Simulation summary

orthorhombic Al3Co2Fe4Si3 (Imm2, No. 44) | DFT (LDA) (remark: doubtful: it includes the strain energy of another functional's geometry) | energy of mixing from Co2AlSi and Fe2AlSi in the Fm-3m structure -42.19 meV/atom
orthorhombic Al3Co5FeSi3 (Imm2, No. 44) | TM (remark: doubtful: it includes the strain energy of another functional's geometry) | energy of mixing from Co2AlSi and Fe2AlSi in the Fm-3m structure -1.694 meV/atom